Task: estimate the r²SCAN result for AgBiW2O8 (C2/m).
Answer: electron effective mass m* 1.90 m_e

Q: What does r2SCAN+rVV10 give for C18H12N6 (P-1)?
A: The electron effective mass along a direction 14° from [11−1] is 4.6 m_e, the electron effective mass along a direction 18° from [011] is 5.3 m_e and the electron effective mass along a direction 28° from [1−10] is 14 m_e.